Compound, Symmetry, Case, Method, Remark, E_vac − EF [eV]
Au3Ag8, C2/m, "(100) surface, 8.7 Å film", AM05, -, 4.07
Ag5Sn, -, "(010)-cut slab, ≈9-Å-thick layer, film plane {110} in the underlying cubic frame, outermost Ag exchanged for Cu", DFT-PBEsol, doubtful, 4.39